First-principles data

r²SCAN run on orthorhombic AuPdSn₈ [C222], +3% (100) biaxial strain finished: largest Pd–ligand distance in the first coordination shell = 2.855 Å, lattice strain Δd/d_0 of the (100) planes = -3.367 %
PBEsol run on MnP-type GePd [Pnma] finished: largest Pd–ligand distance in the first coordination shell = 2.953 Å